r2SCAN gives Bi3 Ni4 Sb1 (P-3m1) (ordering with P-3m1 symmetry, 25% of pairs unlike) (remark: doubtful: it includes the strain energy of another functional's geometry) a formation enthalpy of -0.05 eV per atom.